Calculated properties

## monoclinic HfSn2S5Se (space group Cm, no. 8), under 1 GPa pressure
r2SCAN+rVV10 results
remark: doubtful
harmonic mean of the directional hole effective masses: 0.678 m0

## trigonal Sc3As2S (space group P-3m1, no. 164)
LDA results
density of states within about 0.2 eV of the Fermi energy: 0.321 states/eV per atom